Simulation summary

[r2SCAN ΔSCF on r2SCAN+rVV10 geometries] hydroxylated monoclinic HfO₂ (1̄11) facet with 2.3 terminal OH and 2.3 μ-OH groups per nm², Hf atom (in C4H12HfN2; bonded to 2 N, and to 4 O of the surface) of the adsorbed product of the step O-H* + O-Hf(NMe2)3* → (O)2Hf(NMe2)2* + HNMe2 (earlier: Hf(NMe2)4 binds at O-H and loses NMe2 as HNMe2), adsorption density 0.76 nm⁻² (remark: not checked against measurements; the product may have lower forms; less sure for a transition metal in a compound): Hf 4f7/2 core-level shift referenced to Hf bound to 4 N in gaseous TDMAH = 0.14 eV, initial-state part of the Hf 4f7/2 shift (relative to Hf bonded to 4 N in gaseous Hf(NMe2)4) = 0.95 eV, final-state (screening) part of the Hf 4f7/2 shift (relative to Hf bonded to 4 N in gaseous Hf(NMe2)4) = -0.81 eV